monoclinic Ti2SiGe3 in C2 was studied in LAK (remark: doubtful: it includes the strain energy of another functional's geometry), where its formation energy from the elements equals -0.28 eV/atom.
L10 TiRh was studied in vdW-DF3-opt2, where its formation energy from the elements equals -0.76 eV/atom. In the lab, TiRh (phase not stated) shows a formation enthalpy of -143 kJ/mol (calorimetry at 1400 K, high-temperature mixing calorimetry).
Within PBEsol+D3(BJ), trigonal MgZn3SeTe3 in P3m1 (remark: doubtful: it includes the strain energy of another functional's geometry) is found to have a formation energy from the elements of -0.45 eV/atom.
Cu2Co3PtAl2 in Pmmm was studied in GGA-PBEsol (remark: doubtful: it relaxed to a cell whose proportions differ from the given one's by over 8%), where its formation energy from the elements equals -0.26 eV/atom.